1. full-Heusler Na2TlSb: r²SCAN+rVV10 average QTAIM charge of Na 0.80 e, average QTAIM charge of Tl -0.10 e, average QTAIM charge of Sb -1.50 e
2. Rb2AmCl5 (Pnma): r²SCAN+rVV10 average QTAIM charge of Rb 0.86 e, average QTAIM charge of Am 2.03 e, average QTAIM charge of Cl -0.75 e
3. V3WMn4 (Pmmm): r²SCAN shortest V–Mn bond length 2.58 Å, shortest W–Mn bond length 2.59 Å
4. MgZn2-type LuRe2: r²SCAN interband imaginary permittivity ε″ at 0.5 eV 63, interband imaginary permittivity ε″ at 0.75 eV 57, interband imaginary permittivity ε″ at 1 eV 49, interband imaginary permittivity ε″ at 1.25 eV 44, interband imaginary permittivity ε″ at 1.5 eV 43, interband imaginary permittivity ε″ at 2 eV 31
5. Sr3Au2Sn2 (C2/m): r²SCAN elastic constant C11 72.1 GPa, elastic constant C12 30.4 GPa, elastic constant C13 28.7 GPa, elastic constant C22 65.1 GPa, elastic constant C23 31.1 GPa, elastic constant C33 71.4 GPa
6. PdCu3Al2 (Fddd): r²SCAN λ at the reflectance dip 520 nm, reflectance at the dip 46 %
7. KCuFe(PO4)2 (P21/c): r²SCAN+U average Bader volume per K atom 19.8 Å³, average Bader volume per Cu atom 10.4 Å³, average Bader volume per Fe atom 7.6 Å³, average Bader volume per P atom 2.8 Å³, average Bader volume per O atom 14.8 Å³
8. Sr2PdSi3 (P6/mmm): r²SCAN elastic constant C11 162 GPa, elastic constant C12 48.0 GPa, elastic constant C13 35.9 GPa, elastic constant C33 88.2 GPa, elastic constant C44 37.8 GPa